Simulation summary

MoW4Nb3 (space group Cmm2), +1% biaxial strain parallel to (001) by PET-OMat-S (machine-learned potential) → mean atomic volume 17 A^3/atom
TeCrO6 (space group Pm) by r2SCAN+rVV10 → E_form -1.1 eV per atom